Simulation summary

Calculations on LaRhPtP₂ (P4/nmm, tetragonal) with HSE06 yield a calculated bandgap energy of 0.00 eV. Calculations on Gd₂ThP₃ (Immm, orthorhombic) with r2SCAN yield a calculated bandgap energy of 0.00 eV. Calculations on La₂NiRu (P2₁/m, monoclinic) with r2SCAN yield a calculated bandgap energy of 0.00 eV. Calculations on C₁₅H₁₂ClN₃O₅ (P2₁, monoclinic) with HSE06 yield a calculated bandgap energy of 2.38 eV. With GW (G0W0@r2SCAN), we obtain for GeSi7 (P-43m) a calculated bandgap energy of 1.12 eV. Calculations on CrFeSi₂ (P2₁, monoclinic) with HSE06 yield a calculated bandgap energy of 0.00 eV. Calculations on PtAsP (P2₁3, cubic) with HSE06 yield a calculated bandgap energy of 1.12 eV. With HSE06, we obtain for Bi₂Se₂S (Pnma, orthorhombic) a calculated bandgap energy of 1.54 eV.